{"compound": "clean Si(111)(2×2) with adatoms", "system": "band of the rock of GeH3 bonded to Si (mixed with the motion of the slab's own bonds; 4 modes per cell) at the reacting site after the step Ge2H6(g) → GeH3* + GeH3* (at an adatom and the nearest rest atom (bare Si and bare Si)), computational cell 1.5 nm² in area", "method": "rev-vdW-DF2", "remark": "not checked against measurements; the product may have lower forms", "I_IR per cell (E ⊥ surface) [km/mol]": 0.0}
{"compound": "bare Ni(111) surface", "system": "ordered monolayer of the phosphonic acid C18H39O3P (R-PO(OH)2 → RPO3H* + ½ H2, R = octadecyl), coverage 3.21 molecules nm⁻², 1 per surface cell", "method": "rev-vdW-DF2", "number of gauche defects in the tails [per cell]": 0, "average number of bonds anchoring the adsorbate to the surface [per molecule]": 2, "avg. bond length, adsorbate O to substrate Ni [Å]": 1.96}
{"compound": "Ge(111) terminated with one H per outermost Ge atom", "system": "etch step (*Ge)GeH2Cl + H(g) → *Ge• + GeH3Cl(g) (H• breaking the last Ge-Ge back bond), periodic surface cell, 1.25 nm² in area", "method": "rev-vdW-DF2//r2SCAN+rVV10", "remark": "not checked against measurements", "adsorption energy of the unreacted molecule (negative = exothermic) [eV]": -0.04, "energy of reaction between the separated reactants and the separated products [eV]": -1.10, "reaction energy to the adsorbed products, referenced to the separated reactants, excluding desorption [eV]": -1.36, "desorption energy (E_des) of the gas-phase product [eV]": 0.26}
{"compound": "amorphous InGaZnO_x (In/Ga/Zn molar ratio 4/1/1)", "system": "Ga atom (bonded to 4 O; 3.95 Å from the defect) at an O vacancy (charge 0; the missing O was bonded to 2 In, 1 Ga and 1 Zn; nearest metals Zn at 1.7 Å, Ga at 2.0 Å, In at 2.4 Å, In at 2.6 Å and Ga at 3.2 Å)", "method": "r²SCAN", "remark": "not checked against measurements; a learned potential made the glass; with the core hole its sign may differ", "initial-state chemical shift of the Ga 1s binding energy from its mean in the defect-free film [eV]": 0.02, "Ga 1s binding energy shift in the initial-state approximation, relative to the same atom without the defect [eV]": 0.15}
{"compound": "4H-SiC", "system": "As at the Si position neighboring Mg at the Si position (AsSi–MgSi), ground-state configuration in each charge state", "method": "HSE06", "remark": "not checked against measurements", "ΔE^f (q = 0, hydrostatic, ΔV/V_0 = -1.5%) [meV]": 204, "ΔE^f (q = 0, hydrostatic, ΔV/V_0 = +1.5%) [meV]": -201, "formation energy at -2% (001) biaxial strain relative to the unstrained crystal, q = 0 [meV]": 449, "formation energy at +2% (001) biaxial strain relative to the unstrained crystal, q = 0 [meV]": -487, "formation energy at -1% strain under [100] uniaxial stress relative to the unstrained crystal, charge state 0, energetically most favourable orientation [meV]": 60, "formation energy at +1% strain under [100] uniaxial stress relative to the unstrained crystal, charge state 0, energetically most favourable orientation [meV]": -125}
{"compound": "amorphous InGaZnO4 quenched at 3 K/ps", "system": "Zn atom (neighbours O at 1.89, 2.00 and 2.07 Å; H at 1.56 Å; nearest metal Zn at 2.71 Å; 1.56 Å from the defect) at an O vacancy holding one H (charge -1; as H on metal; the missing O was bonded to 2 In and 1 Zn; nearest metals In at 1.8 Å, In at 1.9 Å, Zn at 2.2 Å, Ga at 3.3 Å and Zn at 3.5 Å)", "method": "LAK ΔSCF on r2SCAN geometries", "remark": "not checked against measurements; a learned potential made the glass; it may ionize in a larger cell; metals trap two of the electrons, and in HSE06 such forms are almost never as stable as charge +1; without the cell's charged background, about 0.2 eV higher per unit of positive charge", "Zn 2p chemical shift in binding energy, referenced to the average of all Zn sites in the defect-free film [eV]": 0.05}
{"compound": "Ru", "space_group": "P63/mmc", "system": "substitutional-interstitial W-C pair (W on the Ru site), periodic simulation cell of 96 sites", "method": "r²SCAN", "remark": "not checked against measurements", "binding energy of the lowest-energy configuration found (positive = attractive) [eV]": 0.144}
{"compound": "gaseous CoCp(CO)", "system": "name: carbonyl(cyclopentadienyl)cobalt", "method": "binary-encounter-Bethe (BEB) theory on G0W0 levels//ωB97X-D3(BJ)", "remark": "not checked against measurements", "total electron-impact ionization cross section Q_ion(8 eV) [Å²]": 0.0441, "total electron-impact ionization cross section Q_ion(10 eV) [Å²]": 0.664, "total electron-impact ionization cross section Q_ion(12 eV) [Å²]": 1.49, "total electron-impact ionization cross section Q_ion(15 eV) [Å²]": 3.10, "total electron-impact ionization cross section Q_ion(20 eV) [Å²]": 6.58, "total electron-impact ionization cross section Q_ion(30 eV) [Å²]": 12.1}
{"compound": "α-GaN", "system": "Fe at the Ga position neighboring a missing N atom (FeGa–VN), N↑ − N↓ equivalent to 4 μB at q = 0 and 3 μB at q = -1", "method": "DD-r2SCAN", "(−/0) CTL above the VBM [eV]": 2.84, "(−/0) CTL below the CBM [eV]": 0.85}
{"compound": "polar orthorhombic HfO2 (space group 29) with cation-site Mg at 3.12% and compensating O vacancies on 1.56% of the O sublattice", "system": "Hf31MgO63 SQS (one configuration), (001) film strained biaxially by +2%, collective polarization reversal with role reversal of polar and spacer layers", "method": "HSE06 on r2SCAN+rVV10 geometries", "theoretical bandgap (at the transition state) [eV]": 5.47}
{"compound": "sixfold-coordinated site on GaF3(01-12)", "system": "reaction Ga(hfac)3* → Ga vacancy + Ga(hfac)3(g) at a top Ga atom (originally bonded to 6 F), periodic surface cell, 2.01 nm² in area", "method": "ωB97M-V//r2SCAN+rVV10", "remark": "not checked against measurements; a state may be metastable", "energy cost of releasing the etch product from the surface into the gas phase [eV]": 2.57}
{"compound": "bare monoclinic HfO2(001)", "system": "B atom (in BF2; bonded to 2 F, and to 2 O of the surface) of reacted BF3 (split into BF2 (on Hf and O) and F (on Hf)), coverage 0.95 per nm²", "method": "r2SCAN ΔSCF on r2SCAN+rVV10 geometries", "remark": "its lab check passed, but had no case like this; the surface is metastable, as it has a lower form; other products may be lower", "B 1s core ionization energy (relative to the vacuum level of the surface with no adsorbate, calibrated using one experimental peak) [eV]": 199.21}
{"compound": "Ge4Se3S", "space_group": "P-1", "system": "W interstitial (W_i), ordered alloy", "method": "r2SCAN+rVV10", "remark": "the spin is unsure; a lower state may be missing", "unpaired electron number in the q = -4 state": 0.0, "W local moment for q = +4 (PAW sphere) [μB]": 1.39, "W local moment for q = +3 (PAW sphere) [μB]": 1.81, "W local moment for q = +2 (PAW sphere) [μB]": 1.34, "W local moment for q = +1 (PAW sphere) [μB]": 0.67, "W local moment for q = -3 (PAW sphere) [μB]": 0.73}
{"compound": "β-Ga2O3", "space_group": "C2/m", "system": "Fe at the Ga position neighboring the Li interstitial (Fe_Ga–Li_i), ground-state configuration in each charge state", "method": "r²SCAN", "remark": "the pair may not be bound; the supercell may bias an open shell's anisotropy; not checked against measurements", "lowest principal elastic dipole moment at charge +2 and E_F = E_v (positive sign: defect expands the lattice) [eV]": 0.5, "intermediate principal value of the force dipole tensor (elastic dipole, positive for dilation of the crystal) in the +2 charge state, E_F at the valence band top [eV]": 6.7, "P_1 in the +2 charge state for E_F = E_v (elastic dipole principal values ordered P_1 ≥ P_2 ≥ P_3, positive for dilatation of the crystal) [eV]": 9.6}
{"compound": "Ir(111), with a quarter layer of O in fcc hollows (2×2)", "system": "O atom (bonded to Mo, and to Ir of the surface) of intact adsorbed MoOCl4, coverage 0.98 per nm²", "method": "r2SCAN ΔSCF on r2SCAN+rVV10 geometries", "remark": "not checked against measurements; at best metastable, as a reacted form is lower", "O 1s binding energy shift relative to O bonded to Mo in gas-phase MoOCl4 (work function of the adsorbate-free surface added) [eV]": -3.13, "O 1s BE shift, initial-state part (adsorbate-free surface WF added, reference: O bonded to Mo in gas-phase MoOCl4) [eV]": -0.40, "electronic relaxation part of the work-function-corrected oxygen 1s XPS shift vs. O attached to Mo in MoOCl4 vapour (Φ of the adsorbate-free surface added) [eV]": -2.73}
{"compound": "interstitial Pd in amorphous Ta75Si25", "system": "largest interstitial voids as initial sites, relaxed, arithmetic mean over sites", "method": "r²SCAN", "remark": "a learned potential made the glass", "electrons lost by Pd at its resting site (Bader analysis) [e]": -1.32, "Bader atomic volume of Pd in the relaxed resting position [Å3]": 18.0, "μ(Pd) at the equilibrium site [μB]": 0, "nearest-neighbour distance from Pd at its equilibrium position [Å]": 2.40}
{"compound": "layered hexagonal AlN kept flat, O substituting on 6.25% of the anion sites, with vacancies on 2.08% of the cation sites compensating", "system": "clamped to the wurtzite phase's (0001) plane at +2% biaxial strain, Al47N45O3 cell", "method": "r2SCAN+rVV10", "mean Bader charge on Al atoms [e]": 2.53, "mean Bader charge on N atoms [e]": -2.53, "mean Bader charge on O atoms [e]": -1.76}
{"compound": "6-layer MoS2 with stacking order AbA-CaC-AbA-BcB-CaC-AbA", "system": "stacking sequence read from the bottom up, capital letters denote anions", "method": "r2SCAN+rVV10", "remark": "not checked against measurements", "interlayer binding energy per unit area per interface [meV/Å²]": 22.18}
{"compound": "zinc-blende SiGe", "system": "W interstitial (W_i), ordered alloy, +1 charge state, total spin 1/2, near-C3v symmetry", "method": "DD-PBE0 on HSE06 geometries", "remark": "sensitive to the k-mesh", "summed spin population Σρ(Ge) [electrons]": 0.46, "summed spin population Σρ(Si) [electrons]": 0.28, "summed spin population Σρ(W) [electrons]": 0.26}
{"compound": "AlP (F-43m) with Si on 1.56% of the Al sites (3.8×10²⁰ cm⁻³)", "system": "periodic array of neutral dopants, at the undoped r2SCAN lattice, no spin-orbit coupling", "method": "r²SCAN", "remark": "the same calculation in HSE06 missed its lab check", "theoretical ΔE_g (undoped host, same electron density, jellium background) [eV]": -0.005, "optical mass of the pristine host at the same free-electron density with compensating jellium [m0]": 0.386, "unscreened plasma energy ħω_p of the undoped host at the same electron density in jellium [eV]": 1.16}
{"compound": "bare Ta(110) surface", "system": "ordered monolayer of the phosphonic acid C2H7O3P (R-PO(OH)2 → RPO3H* + ½ H2, R = ethyl), coverage 3.72 molecules nm⁻², 2 per surface cell", "method": "r2SCAN+rVV10 on rev-vdW-DF2 geometries", "remark": "this kind of calculation missed its lab check; such changes were mostly too negative", "ΔΦ [eV]": -3.07}
{"compound": "alpha-quartz SiO2", "system": "Mg at the Si position neighboring a missing O atom (MgSi–VO), N↑ − N↓ equivalent to 1 μB at q = +1 and 0 μB at q = 0", "method": "DD-r2SCAN", "generalised configuration coordinate offset ΔQ between the +1 and 0 charge states [amu^½ Å]": 2.59, "largest atomic displacement between the +1 and 0 charge states [Å]": 0.24}
{"compound": "one Ag atom on free-standing pristine monolayer 1H-MoS2, at 2% biaxial tension", "method": "HSE06+rVV10 on r2SCAN+rVV10 geometries", "remark": "not checked against measurements", "energy barrier for passing through the monolayer from its lowest-energy site [eV]": 4.39}
{"compound": "amorphous InGaZnO_x (In/Ga/Zn molar ratio 1/2/1)", "system": "Ga atom (bonded to 4 O at 1.82 to 1.88 Å) (the higher in coupling of 2 such), melt-quench model no. 8, without defects", "method": "r2SCAN with semicore states", "remark": "such values missed their lab check; a learned potential made the glass", "C_Q (e²qQ/h) of ⁷¹Ga [MHz]": 22.2}
{"compound": "h-BN", "space_group": "P63/mmc", "system": "Be at the B position neighboring a N antisite on the B site (BeB–NB), at the measured lattice, charge -1, atom: N with 3 N at 1.42 to 1.50 Å, part of the defect", "method": "r²SCAN", "ground-state Bader charge of N [e]": -0.02, "N Bader charge variation ΔQ with respect to the perfect lattice [e]": 2.20}
{"compound": "HfZrO4", "space_group": "Pc", "system": "Ti at the Hf position neighboring Y at the Zr position (TiHf–YZr), polar orthorhombic phase, Hf and Zr in alternate (001) planes, charge -1, atom: Ti with 7 O at 1.87 to 2.43 Å, part of the defect", "method": "HSE06 ΔSCF on r2SCAN geometries", "remark": "such values missed their lab check, which had only other elements", "Ti 2p core-level binding energy shift relative to substitutional Ti on the Hf site in charge state 0 [eV]": -0.28}
{"compound": "rutile SnO2", "space_group": "P42/mnm", "system": "Bi at the Sn position (BiSn), N↑ − N↓ equivalent to 1 μB at q = 0 and 0 μB at q = -1", "method": "DD-r2SCAN", "remark": "from an extrapolated curve; such barriers missed their lab check, and real ones can be far lower", "classical electron capture barrier at charge 0 from the configuration coordinate diagram [eV]": 0.00}
{"compound": "solid Fe(C5H4tBu)(P5)", "system": "Pnma molecular crystal, 12 f.u. per primitive cell", "method": "rev-vdW-DF2", "remark": "this method missed its lab check on differences between like compounds; this functional's sublimation energies depend on the pseudopotentials", "sublimation energy at 0 K without ZPE [kJ/mol]": 117.5, "ΔH_sub(298 K) estimated as ΔE_static − 2RT [kJ/mol]": 112.6, "negative of the intermolecular lattice energy [kJ/mol]": 118.4, "molecular relaxation energy (gas-phase minimum minus isolated molecule at its crystal geometry) [kJ/mol]": -0.8}
{"compound": "W", "space_group": "Im-3m", "system": "ordered substitutional alloy with Ni occupying 1/16 of the W sites, charge-neutral W15Ni cell with Pm-3m symmetry, uniaxial tensile loading along [100], all other stress components relaxed to zero", "method": "r²SCAN", "lateral strain normal to both the tensile axis and [010] at 13.5% elongation [%]": -4.3, "lateral strain normal to both the tensile axis and [010] at 15% elongation [%]": -4.9, "lateral strain normal to both the tensile axis and [010] at 17.5% elongation [%]": -5.9}
{"compound": "Lu–Re pair (neutral atoms, isolated)", "system": "lowest state found, E(AB) − E(A) − E(B)", "method": "scalar-relativistic CCSD(T)", "remark": "not checked against measurements; lacks spin-orbit coupling, which matters here", "two-body interaction energy at 1.1 Å separation [eV]": 155.3, "two-body interaction energy at 1.2 Å separation [eV]": 94.24, "two-body interaction energy at 1.3 Å separation [eV]": 57.15, "two-body interaction energy at 1.4 Å separation [eV]": 34.30, "two-body interaction energy at 1.5 Å separation [eV]": 20.26, "two-body interaction energy at 1.6 Å separation [eV]": 11.80}
{"compound": "dissociation of adsorbed Ti(CH3)Cl3 into adsorbed TiCl3 and CH3 on Si-terminated C49 TiSi2(021) (lattice parameters a < c < b)", "method": "r2SCAN+rVV10//rev-vdW-DF2", "remark": "the same calculation in rev-vdW-DF2 missed its lab check; an adsorbed state has a lower form, perhaps behind a barrier; DFT didn't follow the whole path", "activation energy from the adsorbed reactant [eV]": 0.43}
{"compound": "α-Al2O3", "space_group": "R-3c", "system": "interstitial Ru, charge 0, spin 1, about S6 symmetry, nucleus: Al with 6 O at 1.85 to 2.01 Å, 2.81 Å from the atom with the most spin, mean of 6 alike", "method": "PBEsol on HSE06 geometries", "remark": "the ground state is unsure; the isotropic part lacks core polarization", "²⁷Al isotropic hyperfine coupling constant [MHz]": -1.27, "²⁷Al dipolar hyperfine coupling b (A_∥ = a_iso + 2b) [MHz]": 0.71}